r²SCAN+rVV10 run on Na2MgPo2 (Ibam) finished: Mg quadrupolar coupling constant CQ (absolute value) = 1.86 MHz, highest pure quadrupole resonance frequency of magnesium = 0.542 MHz, EFG Vzz (Po) = 22.8 ×10²¹ V/m², EFG asymmetry parameter η at the Po site = 0.99
r²SCAN run on Hf4PdZn (Cmmm) finished: Zn quadrupolar coupling constant CQ (absolute value) = 11.5 MHz, highest pure quadrupole resonance frequency of zinc = 3.44 MHz